Computed values

Q: What does optB88-vdW//rev-vdW-DF2 give for CH3CHCHC(CH3)O* on Al/Rh-terminated RhAl(110) (remark: the same calculation in rev-vdW-DF2 missed its lab check on binding energies)?
A: The harmonic ΔG_ads at 200 °C, 10 Pa is -0.24 eV, the harmonic ΔG_ads at 300 °C, 10 Pa is 0.07 eV and the harmonic ΔG_ads at 400 °C, 10 Pa is 0.37 eV.

Q: What does RPBE//rev-vdW-DF2 give for cyclo[CH2CH2CH2CH2CH2CH2CHCH](ads) on Rh(211) (remark: the same calculation in rev-vdW-DF2 missed its lab check on binding energies)?
A: The harmonic ΔG_ads at 200 °C, 10 Pa is 0.55 eV, the harmonic ΔG_ads at 300 °C, 10 Pa is 0.83 eV and the harmonic ΔG_ads at 400 °C, 10 Pa is 1.11 eV.

Task: estimate the optB88-vdW//rev-vdW-DF2 result for RuH2(PF3)4 adsorbed on the (100) facet of RuAl with Al as the terminating layer (remark: the same calculation in rev-vdW-DF2 missed its lab check on binding energies; some starts fell apart, so it may be short-lived).
Answer: harmonic ΔG_ads at 200 °C, 10 Pa 0.56 eV, harmonic ΔG_ads at 300 °C, 10 Pa 0.84 eV and harmonic ΔG_ads at 400 °C, 10 Pa 1.12 eV

Q: What does optB88-vdW//rev-vdW-DF2 give for adsorbed PF3 on Ru(0001) (remark: the same calculation in rev-vdW-DF2 missed its lab check on binding energies)?
A: The harmonic ΔG_ads at 200 °C, 10 Pa is -0.53 eV, the harmonic ΔG_ads at 300 °C, 10 Pa is -0.28 eV and the harmonic ΔG_ads at 400 °C, 10 Pa is -0.03 eV.

Task: estimate the r²SCAN+rVV10//rev-vdW-DF2 result for CHCOH adsorbed on Ni(111) (remark: the same calculation in rev-vdW-DF2 missed its lab check on binding energies).
Answer: harmonic ΔG_ads at 200 °C, 10 Pa -2.09 eV, harmonic ΔG_ads at 300 °C, 10 Pa -1.82 eV and harmonic ΔG_ads at 400 °C, 10 Pa -1.54 eV

Q: What does optB88-vdW//rev-vdW-DF2 give for the Si-terminated MoSi2(10-11) slab (hexagonal bulk structure) with SiH2Br2 adsorbed (remark: the same calculation in rev-vdW-DF2 missed its lab check on binding energies)?
A: The harmonic ΔG_ads at 200 °C, 10 Pa is 0.65 eV, the harmonic ΔG_ads at 300 °C, 10 Pa is 0.89 eV and the harmonic ΔG_ads at 400 °C, 10 Pa is 1.13 eV.

Task: estimate the RPBE//rev-vdW-DF2 result for adsorbed MoF5 on Mo(321) (remark: the same calculation in rev-vdW-DF2 missed its lab check on binding energies; some starts fell apart, so it may be short-lived).
Answer: harmonic ΔG_ads at 200 °C, 10 Pa -1.78 eV, harmonic ΔG_ads at 300 °C, 10 Pa -1.48 eV and harmonic ΔG_ads at 400 °C, 10 Pa -1.19 eV

Task: estimate the RPBE//rev-vdW-DF2 result for MoOI2 adsorbed on Si-terminated Mo5Si3(110) (remark: the same calculation in rev-vdW-DF2 missed its lab check on binding energies).
Answer: harmonic ΔG_ads at 200 °C, 10 Pa -1.30 eV, harmonic ΔG_ads at 300 °C, 10 Pa -0.97 eV and harmonic ΔG_ads at 400 °C, 10 Pa -0.65 eV

Q: What does rev-vdW-DF2 give for SiF2 adsorbate on IrSi(011) with Si termination, indexed with axes b < a < c (remark: this method missed its lab check on binding energies)?
A: The harmonic ΔG_ads at 200 °C, 10 Pa is -1.50 eV, the harmonic ΔG_ads at 300 °C, 10 Pa is -1.24 eV and the harmonic ΔG_ads at 400 °C, 10 Pa is -0.98 eV.

Task: estimate the rev-vdW-DF2 result for AlHCl2 adsorbed on Co(0001) (remark: this method missed its lab check on binding energies; a bond is so stretched that an adsorbate may be little more than its pieces; some starts fell apart, so it may be short-lived).
Answer: harmonic ΔG_ads at 200 °C, 10 Pa -0.58 eV, harmonic ΔG_ads at 300 °C, 10 Pa -0.33 eV and harmonic ΔG_ads at 400 °C, 10 Pa -0.09 eV

Task: estimate the RPBE//rev-vdW-DF2 result for AlHI2 on the Al-terminated (001) surface of θ-phase CuAl2 (remark: the same calculation in rev-vdW-DF2 missed its lab check on binding energies).
Answer: harmonic ΔG_ads at 200 °C, 10 Pa 0.10 eV, harmonic ΔG_ads at 300 °C, 10 Pa 0.37 eV and harmonic ΔG_ads at 400 °C, 10 Pa 0.64 eV

Task: estimate the r²SCAN+rVV10//rev-vdW-DF2 result for Al(CH3CH(CH2)CH3)Br2 adsorbed at the (110) face of Al3Ta with Al termination (remark: the same calculation in rev-vdW-DF2 missed its lab check on binding energies).
Answer: harmonic ΔG_ads at 200 °C, 10 Pa -0.90 eV, harmonic ΔG_ads at 300 °C, 10 Pa -0.61 eV and harmonic ΔG_ads at 400 °C, 10 Pa -0.33 eV